DFT results

* Al6 supported on trimethylsilylated α-cristobalite SiO2(101) with OSiMe3 and OH surface densities of 2.4 and 2.4 nm⁻², respectively, unreacted with the surface: r2SCAN+rVV10 (remark: this method missed its lab check; may include a change of the surface itself; an atom lies within the surface; rests on an intact structure that is metastable against reacting with the surface; the flat form isn't level) ΔE(upright or heaped − flat-lying) -1.07 eV
* cluster of 2 Zn atoms on Si(111) with each top Si atom bonded to one CH3, unreacted with the surface: r2SCAN+rVV10 (remark: this method missed its lab check) ΔE(upright or heaped − flat-lying) 0.11 eV
* a 5-atom Mg cluster on Rh(111), unreacted with the surface: RPBE (remark: the same calculation in r2SCAN+rVV10 missed its lab check; the program warned about an electronic state) ΔE(upright or heaped − flat-lying) 1.04 eV
* a 4-atom Fe cluster on TiN(111), with a full layer of NH in the places of the next N, unreacted with the surface: r2SCAN+rVV10 (remark: this method missed its lab check; rests on an intact structure that is metastable against reacting with the surface; its magnetic state differs between methods; an idealized termination) ΔE(upright or heaped − flat-lying) -0.60 eV
* a 5-atom Mg cluster on monolayer 1T-HfS2, unreacted with the surface: r2SCAN+rVV10 (remark: this method missed its lab check; the flat form isn't level) ΔE(upright or heaped − flat-lying) -0.43 eV
* Nb_4 adsorbed on pristine β-Si3N4(0001), unreacted with the surface: GGA-PBEsol (remark: the same calculation in r2SCAN+rVV10 missed its lab check; an atom lies within the surface; the surface is metastable, as it has a lower form) ΔE(upright or heaped − flat-lying) -0.97 eV
* Fe5 cluster on defective freestanding 1L-MoS2, with 1 of every 16 top-face S atoms missing, unreacted with the surface: GGA-PBEsol (remark: the same calculation in r2SCAN+rVV10 missed its lab check; the flat form isn't level) ΔE(upright or heaped − flat-lying) -1.13 eV
* Au_3 on hydroxylated monoclinic HfO2(-111), terminal OH density 2.3 nm⁻², bridging OH density 2.3 nm⁻², unreacted with the surface: GGA-PBEsol (remark: the same calculation in r2SCAN+rVV10 missed its lab check) ΔE(upright or heaped − flat-lying) 0.41 eV
* supported Au_5 cluster on 1L SnS2 (1T polytype), unreacted with the surface: rev-vdW-DF2 (remark: the same calculation in r2SCAN+rVV10 missed its lab check; the flat form isn't level) ΔE(upright or heaped − flat-lying) -0.46 eV
* Rh5 cluster adsorbed on the clean (001) surface of monoclinic WO3, unreacted with the surface: GGA-PBEsol (remark: the same calculation in r2SCAN+rVV10 missed its lab check; may include a change of the surface itself; the flat form isn't level) ΔE(upright or heaped − flat-lying) -1.73 eV
* Nb5 cluster on Al(111), unreacted with the surface: RPBE (remark: the same calculation in r2SCAN+rVV10 missed its lab check; rests on an intact structure that is metastable against reacting with the surface) ΔE(upright or heaped − flat-lying) 0.19 eV
* tantalum cluster (n = 2) on a monolayer MoTe2 support, unreacted with the surface: HSE06+D3(BJ)//r2SCAN+rVV10 (remark: the same calculation in r2SCAN+rVV10 missed its lab check; the heaped form may be barely stable, or a saddle) ΔE(upright or heaped − flat-lying) 1.44 eV
* adsorbed tungsten cluster of 6 atoms on clean NiAl(110), unreacted with the surface: r2SCAN+rVV10 (remark: this method missed its lab check; a larger cell may hold a lower, longer shape) ΔE(upright or heaped − flat-lying) 0.12 eV
* a 6-atom Fe cluster on Ti(0001), unreacted with the surface: r2SCAN+rVV10 (remark: this method missed its lab check; a larger cell may hold a lower, longer shape; the slab's magnetism may be an artefact; its magnetic state differs between methods) ΔE(upright or heaped − flat-lying) 0.28 eV
* a 4-atom Re cluster on bare ZrN(100), unreacted with the surface: GGA-PBEsol (remark: the same calculation in r2SCAN+rVV10 missed its lab check) ΔE(upright or heaped − flat-lying) 1.45 eV